[r2SCAN meta-GGA] LiAg2InCl6 (#146): mean Bader charge on lithium atoms = 0.92 e, mean Bader charge on silver atoms = 0.63 e, mean Bader charge on indium atoms = 1.75 e, mean Bader charge on chlorine atoms = -0.66 e
[r²SCAN+rVV10] 1T-hafnium(IV) telluride (#164): (ρλ)_max (worst transport axis) = 464 ×10⁻¹⁶ Ω m²
[r2SCAN meta-GGA] InTiS2 (#166): R at λ = 450 nm = 45 %, R at λ = 550 nm = 54 %, R at λ = 633 nm = 55 %, R at λ = 650 nm = 55 %
[r2SCAN meta-GGA] HgCrNpO6 (#15): electron effective mass along b = 1.6 m₀, electron effective mass at 29° from the a axis = 2.3 m₀, effective electron mass m*_e (∥ [101]) = 12 m₀